Calculated properties

| compound | expt. | theory | remark | result |
|---|---|---|---|---|
| Nb2GaC(0001) grown on HfS2(0001) | - | r²SCAN+rVV10 | this method failed a lab check: work of separation | work of separation 2.05 J/m² |
| Zn3P2(001) grown on InGaN2(100) [wurtzite (11-20)] | - | r²SCAN+rVV10 | - | work of separation 1.51 J/m²; shortest film–substrate distance 1.73 angstrom; interface dipole barrier 0.08 eV |
| Pm-3m NdCd(110) on Pnma SrTa2O6(001) | - | r²SCAN+rVV10 | this method failed a lab check: work of separation | work of separation 1.46 J/m² |
| Fm-3m Al(111) on Pnma NiSi(111) | - | r²SCAN+rVV10 | - | work of separation 3.06 J/m²; shortest film–substrate distance 2.26 angstrom; contact potential across the interface -0.39 eV |
| Ni(111) on Ta2O5(110) (B-type pentoxide structure) | - | r²SCAN+rVV10 | this method failed a lab check: a work of adhesion's change between two substrates | work of separation 1.41 J/m²; adhesion work (no more than twice the surface energy of the metal) 1.41 J/m²; contact angle 115 deg |
| Fm-3m Rh(110) on F-43m BAs(110) | - | r²SCAN+rVV10 | this method failed a lab check: work of separation | work of separation 3.91 J/m² |
| RuO2(110) grown on WN(10-10) | - | r²SCAN+rVV10 | - | work of separation 1.90 J/m²; shortest film–substrate distance 1.80 angstrom; contact potential across the interface 0.44 eV |
| ScPt3(111) grown on hexagonal MoTe2(0001) | - | r²SCAN+rVV10 | this method failed a lab check: work of separation | work of separation 1.19 J/m² |
| LaOBr(001) (matlockite type)/Ca(001) interface | - | r²SCAN+rVV10 | this method failed a lab check: a work of adhesion's change between two substrates | work of separation 0.29 J/m²; adhesion work (no more than twice the surface energy of the metal) 0.29 J/m²; contact angle 118 deg |
| Al2O3(11−20) (corundum structure)/Pt(111) interface | Pt on Al2O3: work of adhesion = 1.817 J/m² (solid metal, grain boundary groove) | r²SCAN+rVV10 | this method failed a lab check: a work of adhesion's change between two substrates | work of separation 1.17 J/m²; adhesion work (no more than twice the surface energy of the metal) 1.17 J/m²; contact angle 116 deg |
| BaSO4(001) (baryte type)/Au(111) interface | - | r²SCAN+rVV10 | this method failed a lab check: a work of adhesion's change between two substrates | work of separation 0.42 J/m²; adhesion work (no more than twice the surface energy of the metal) 0.42 J/m²; contact angle 131 deg |
| AgAlO2(10-10) grown on LaOF(100) | - | r²SCAN+rVV10 | - | work of separation 0.74 J/m²; shortest film–substrate distance 2.26 angstrom; interface dipole barrier 0.34 eV |
| Sr-terminated SrVO3(001) (cubic perovskite type)/Sn(100) interface | - | r²SCAN+rVV10 | - | work of separation 0.75 J/m²; adhesion work (no more than twice the surface energy of the metal) 0.75 J/m²; contact angle 75 deg; interface distance d_int 2.99 angstrom |
| Nb3B4(001) grown on Pd(110) | - | r²SCAN+rVV10 | - | work of separation 4.93 J/m²; shortest film–substrate distance 2.21 angstrom; contact potential across the interface -0.96 eV |
| Mg3NF3(100) grown on InSe(0001) [P63/mmc] | - | r²SCAN+rVV10 | - | work of separation 0.29 J/m²; shortest film–substrate distance 3.17 angstrom; interface dipole barrier -0.33 eV |
| CaWO4(001) (scheelite type)/Au(001) interface | - | r²SCAN+rVV10 | this method failed a lab check: a work of adhesion's change between two substrates | work of separation 0.47 J/m²; adhesion work (no more than twice the surface energy of the metal) 0.47 J/m²; contact angle 131 deg |